Calculated properties

Task: estimate the r²SCAN result for an O atom (bonded to 2 Ga and 1 Zn; 3.29 Å from the defect) at an O vacancy holding one H (charge -1; as H on metal; the missing O was bonded to 1 In, 1 Ga and 1 Zn; nearest metals Ga at 1.8 Å, Zn at 1.9 Å, In at 2.6 Å, Ga at 2.8 Å and Ga at 3.4 Å) in a-InGaZnO4 at a low density of 5.53 g/cm³ (remark: not checked against measurements; a learned potential made the glass; metals trap two of the electrons, and in HSE06 such forms are almost never as stable as charge +1; without the cell's charged background, about 0.2 eV higher per unit of positive charge; with the core hole its sign may differ).
Answer: initial-state O 1s binding-energy shift (relative to its element's mean in the defect-free film) -0.10 eV and initial-state O 1s binding-energy shift (relative to the same atom without the defect) 0.26 eV

Task: estimate the r²SCAN result for an O atom (bonded to 4 Zn; 3.02 Å from the defect) at an O vacancy holding one H (charge -1; as H on metal; the missing O was bonded to 4 Zn; nearest metals Zn at 1.3 Å, Zn at 1.7 Å, Zn at 1.7 Å, Zn at 2.8 Å and In at 3.3 Å) in amorphous oxide of In and Zn in the atomic ratio 1:3 (remark: not checked against measurements; a learned potential made the glass; it may ionize in a larger cell; metals trap two of the electrons, and in HSE06 such forms are almost never as stable as charge +1; includes a lasting rearrangement of the glass; without the cell's charged background, about 0.2 eV higher per unit of positive charge; with the core hole its sign may differ).
Answer: initial-state O 1s binding-energy shift (relative to its element's mean in the defect-free film) -0.16 eV and initial-state O 1s binding-energy shift (relative to the same atom without the defect) -0.35 eV

Task: estimate the r²SCAN result for an O atom (bonded to 4 Zn; 3.06 Å from the defect) at an O vacancy holding one H (charge +1; as H on metal; the missing O was bonded to 4 Zn; nearest metals Zn at 1.9 Å, Zn at 2.1 Å, Zn at 2.4 Å, Zn at 2.8 Å and Zn at 2.9 Å) in amorphous phase of In-Ga-Zn-O with 1:1:4 cation stoichiometry (remark: not checked against measurements; a learned potential made the glass; without the cell's charged background, about 0.2 eV higher per unit of positive charge; with the core hole its sign may differ).
Answer: initial-state O 1s binding-energy shift (relative to its element's mean in the defect-free film) 0.04 eV and initial-state O 1s binding-energy shift (relative to the same atom without the defect) -0.05 eV

Q: What does r²SCAN give for an O atom (bonded to 1 In, 1 Ga and 1 Zn; to 2 In, 1 Ga and 1 Zn without the defect; 2.78 Å from the defect) at an O vacancy (charge +2; the missing O was bonded to 1 In, 1 Ga and 1 Zn; nearest metals Zn at 2.1 Å, Ga at 2.7 Å, In at 2.9 Å, Zn at 3.4 Å and Ga at 3.5 Å) in amorphous In-Ga-Zn oxide (In:Ga:Zn = 1:2:1) (remark: not checked against measurements; a learned potential made the glass; includes a lasting rearrangement of the glass; without the cell's charged background, about 0.2 eV higher per unit of positive charge; with the core hole its sign may differ)?
A: The initial-state O 1s binding-energy shift (relative to its element's mean in the defect-free film) is -0.03 eV and the initial-state O 1s binding-energy shift (relative to the same atom without the defect) is -0.34 eV.